r2SCAN+rVV10 predicts that AuRh₇ [Fm-3m] (uniaxially strained by +1.2% along [110]) has a cell volume per atom of 14.1 Å^3/atom.
evGW@r2SCAN gives antifluorite Rb₂O [Fm-3m] (under an applied pressure of 2 GPa) a computed min. direct gap of 4.609 eV.